First-principles data

optB88-vdW//rev-vdW-DF2 predicts that NH3 adsorbed on Ru(0001) precovered with 3.1 Me-amd per nm² (1.59 nm² cell, Me-amd: N,N'-dimethylacetamidinate) (remark: the same calculation in rev-vdW-DF2 missed its lab check on clean surfaces) has a surface binding energy of the adsorbate, E$_b$ (negative if bound) of -0.52 eV.

r2SCAN+rVV10//rev-vdW-DF2 gives Ir(MeCp)(cod) adsorbed on Ir(111) precovered with 5.0 O per nm² (1.61 nm² cell, cod: 1,5-cyclooctadiene) (remark: the same calculation in rev-vdW-DF2 missed its lab check on clean surfaces) a surface binding energy of the adsorbate, E$_b$ (negative if bound) of -1.85 eV and a change in adsorption energy relative to the clean surface (positive = weaker binding) of -0.20 eV.

r2SCAN+rVV10//rev-vdW-DF2 predicts that Si$_2$Cl$_6$ on Si-terminated C54 TiSi$_2$(111) with 5.1 preadsorbed I atoms per nm² (simulation cell of 1.36 nm² in the surface plane) (remark: the same calculation in rev-vdW-DF2 missed its lab check on clean surfaces) has a surface binding energy of the adsorbate, E$_b$ (negative if bound) of -0.52 eV and a change in adsorption energy relative to the clean surface (positive = weaker binding) of -0.02 eV.

optB88-vdW//rev-vdW-DF2 gives CH$_3$ on Rh(111) in the presence of preadsorbed Cp (1.9 × 10¹⁴ cm⁻²) (simulation cell of 1.57 nm² in the surface plane) (remark: the same calculation in rev-vdW-DF2 missed its lab check on clean surfaces) a surface binding energy of the adsorbate, E$_b$ (negative if bound) of -2.00 eV.